First-principles data

When NaCaHoBr6 (P-31c) is calculated with r2SCAN+rVV10, the enthalpy of formation is -2.11 eV atom⁻¹.
We ran r2SCAN+rVV10 on Na3Ce2NpTe6 (C2/m) and found that its enthalpy of formation is -1.49 eV atom⁻¹.
When La4Sb2O (I4/mmm) is calculated with r2SCAN+rVV10, the enthalpy of formation is -1.75 eV atom⁻¹.
We ran DFT-r2SCAN on Ti2FeIr2AgAl2 (P-4m2) and found that its enthalpy of formation is -0.67 eV atom⁻¹.